DFT results

Within PBEsol, ZrTa2W3 (P4/mmm) (remark: without LO-TO splitting) is found to have a maximum zone-center phonon frequency (no LO-TO splitting) of 210 cm⁻¹. GePTa (P4/nmm) was studied in PET-MAD-S 1.6 (machine-learned potential), where its E_form equals -0.5 eV per atom. Au2Cu4Pt (I4/mmm) was studied in PBEsol, where its bulk elastic modulus equals 164 GPa. SrLaAg2Ga2 (P-3m1) was studied in PBEsol, where its E_form equals -0.4 eV per atom. AgPdSn4 (P4/mmm) was studied in PBEsol, where its ρλ product along [001] equals 10.12 10⁻¹⁶ Ω m². Hg2Cd2Se3Te (Pm) was studied in r2SCAN, where its softest optical mode frequency at q = 0 (negative if unstable) equals 18.01 cm⁻¹. When unstrained AlSb (cubic, F-43m) is measured, the density is 4.26 g/cm³ (298 K). AlSb (P63/mmc) (under biaxial strain of -2% in the (0001) plane) was studied in PBEsol, where its lattice parameter along the a axis equals 3.989 Å, its c-axis lattice parameter equals 6.590 Å, its crystallographic density D_x equals 5.441 g/cm^3, its average nearest-neighbour interatomic distance equals 2.831 Å, its shortest center-to-vertex distance in the Sb coordination polyhedron equals 2.831 Å and its longest center-to-vertex distance in the Sb coordination polyhedron equals 2.831 Å. HgNZr2 (Cmcm) was studied in PBEsol, where its E_form equals -1.2 eV per atom. Cu2CdSiTe3Se (Cm) was studied in PBEsol, where its volume per atom equals 26 Å3/atom. Within optB88-vdW, CrInO2 (R-3m) (biaxially strained by +1.5% in the (11-20) plane, cell otherwise fixed) is found to have a theoretical E_g of 0.0 eV. Al4In2N5P (P3m1) was studied in HSE06, where its E_form equals -0.7 eV per atom. Within PET-MAD-S 1.6 (machine-learned potential), AgBO2 (I-42d) is found to have a softest optical mode frequency at q = 0 (negative if unstable) of 106.6 cm⁻¹, an average κ_L at room temperature of 7.322 W m-1 K-1, a κ_L (⊥ c, 300 K) of 7.551 W m-1 K-1, a c-axis lattice thermal conductivity at room temperature of 6.865 W m-1 K-1 and an isotopically pure lattice thermal conductivity κ_pure at room temperature, averaged over x, y and z of 7.417 W m-1 K-1.